Calculated properties

| Crystal | Space group | Functional | Remark | Energy of mixing from Al3Ag and Al3Au in the Pm-3m structure [meV/atom] |
|---|---|---|---|---|
| AgAl6Au | P4/mmm, no. 123 | WC | doubtful: it includes the strain energy of another functional's geometry | 2.108 |